DFT results

Compound	Symmetry	Case	Method	Result
Ni6SnTe2	I4mm	(100) surface, 7.5 Å film	optB88-vdW	near-Fermi-level density of states (DOS, window half-width ≈ 0.2 eV) 0.826 states/eV per atom
Zr5Sn3Si	P6_3/mcm	neutral silicon on the tin site (SiSn), 36-atom supercell	r2SCAN+SOC	near-Fermi-level density of states (DOS, window half-width ≈ 0.4 eV) 0.550 states/eV per atom
Mg4Ag3	I4/mmm	(100) surface, 8.3 Å film	MS-PBEl	electron work function 3.64 eV
W2Ti3V3Si8	Pmm2	-	PBEsol	near-Fermi-level density of states (DOS, window half-width ≈ 0.4 eV) 0.574 states/eV per atom
Sn4BiTe5(110) slab	I4/m	14.1 Å thick film	PBEsol	electron work function 3.78 eV
ZrS(100) slab	P4/nmm	8.9 Å thick film	HSE06	electron work function 3.13 eV
Zr3PtN	Cmcm	neutral missing nitrogen atom (VN), 30-atom supercell	r2SCAN	average outward displacement of the defect's nearest neighbors 0.070 Å; maximum host-atom displacement 0.106 Å
Ba3SiO5	P-43m	-	r2SCAN	median optical transition energy 10.08 eV